Q: What does r2SCAN meta-GGA give for Sn diffusion along the (11-22)[1-100] symmetric tilt grain boundary in hcp Ru (remark: this method missed its lab check)?
A: The Sn_Ru–V_Ru pair migration barrier along [1-100] is 2.23 eV and the Sn_Ru–V_Ru pair migration barrier along [11-2-3] is 1.83 eV.